Calculated properties

a-(ZrO₂)₀.₅₆₂(SrO)₀.₃₅₇(La₂O₃)₀.₀₈₁; r2SCAN meta-GGA (remark: a learned potential made the glass); static dielectric constant: 19.9
a-Ge₃₈Te₂₂Se₄₀; r2SCAN with HSE06's shift (remark: a learned potential made the glass); refractive index at 1550 nm: 3.250
a-(SiO₂)₀.₉₀₇(Y₂O₃)₀.₀₉₃; r2SCAN meta-GGA (remark: a learned potential made the glass); static dielectric constant: 5.87
a-(SiO₂)₀.₈₃₇(Na₂O)₀.₀₇(B₂O₃)₀.₀₄₇(P₂O₅)₀.₀₄₇; r2SCAN meta-GGA (remark: a learned potential made the glass); static dielectric constant: 4.26
amorphous Co43B21Ta19Fe17; r2SCAN meta-GGA (remark: a learned potential made the glass); density: 10.65 g/cm³; mean coordination: 12.0; mean bond length: 2.511 Å; formation energy: -0.0574 eV/atom
a-Si₇As₂₃Se₇₀; r2SCAN meta-GGA (remark: a learned potential made the glass); static dielectric constant: 8.52
a-(ZrO₂)₀.₇₅₁(Al₂O₃)₀.₁₅₆(GeO₂)₀.₀₉₂; r2SCAN+rVV10 (remark: a learned potential made the glass); density: 4.937 g/cm³; Young's modulus: 137 GPa; mean coordination of the cations: 5.86; mean bond length: 2.046 Å; formation energy: -3.38 eV/atom
a-(ZnO)₀.₇₆₅(In₂O₃)₀.₂₃₅; r2SCAN meta-GGA (remark: a learned potential made the glass); static dielectric constant: 12.6
a-(SnO₂)₀.₇₅₈(In₂O₃)₀.₂₄₂; r2SCAN+rVV10 (remark: a learned potential made the glass); density: 6.764 g/cm³; Young's modulus: 122 GPa; mean coordination of the cations: 5.83; mean bond length: 2.102 Å; formation energy: -1.77 eV/atom
a-(Y₂O₃)₀.₆₁₃(ZrO₂)₀.₂₇₄(SiO₂)₀.₁₁₃; r2SCAN meta-GGA (remark: a learned potential made the glass); static dielectric constant: 18.4
a-Ge₃₇As₂₄Te₃₉; r2SCAN meta-GGA (remark: a learned potential made the glass); static dielectric constant: 27.6
a-(ZrO₂)₀.₄₉(HfO₂)₀.₄₃(GeO₂)₀.₀₈; r2SCAN+rVV10 (remark: a learned potential made the glass); density: 7.157 g/cm³; Young's modulus: 141 GPa; mean coordination of the cations: 6.36; mean bond length: 2.104 Å; formation energy: -3.53 eV/atom
a-Si₀.₇B₀.₁₆Ca₀.₁₄O₀.₅₃₂N₀.₈₃₂; r2SCAN with HSE06's shift (remark: a learned potential made the glass); calculated Tauc gap: 4.86 eV; refractive index at 633 nm: 1.802
amorphous As19Ge17Se59S5; r2SCAN with HSE06's shift (remark: a learned potential made the glass; this method failed a lab check: Tauc gap, between like materials); calculated Tauc gap: 1.75 eV
a-(SiO₂)₀.₈₁₇(Y₂O₃)₀.₁₈₃; r2SCAN meta-GGA (remark: a learned potential made the glass); static dielectric constant: 7.81
a-(HfO₂)₀.₆₉₁(SiO₂)₀.₂₇₈(Al₂O₃)₀.₀₃₁; r2SCAN+rVV10 (remark: a learned potential made the glass); density: 7.179 g/cm³; Young's modulus: 124 GPa; mean coordination of the cations: 5.61; mean bond length: 2.000 Å; formation energy: -3.46 eV/atom